BiCl₆CsFe (No. 5) by r2SCAN+U+rVV10 → spin splitting between the valence band edges 0.85 eV, opposite-spin conduction band edge above the CBM 0.43 eV
barite-type EuO₄S by r2SCAN → spin splitting between the valence band edges 4.86 eV, opposite-spin conduction band edge above the CBM 0.40 eV
MgV2O4 (P1) by r2SCAN+U → spin splitting between the valence band edges 0.10 eV, opposite-spin conduction band edge above the CBM 0.02 eV
Cl₈CrLi₆ (No. 139) by r2SCAN+U → spin splitting between the valence band edges 2.75 eV, opposite-spin conduction band edge above the CBM 2.05 eV
Na2ZnMn2O6 (C2/m) by r2SCAN+U → spin splitting between the valence band edges 0.19 eV, opposite-spin conduction band edge above the CBM 0.93 eV
K₂Pd₃S₆U (No. 69) by r2SCAN → spin splitting between the valence band edges 0.89 eV, opposite-spin conduction band edge above the CBM 0.32 eV
Zr3TiF15 (C2/c) by r2SCAN+U → spin splitting between the valence band edges 4.12 eV, opposite-spin conduction band edge above the CBM 0.22 eV
Br₄NaV (No. 2) by r2SCAN+U+rVV10 → spin splitting between the valence band edges 0.40 eV, opposite-spin conduction band edge above the CBM 1.30 eV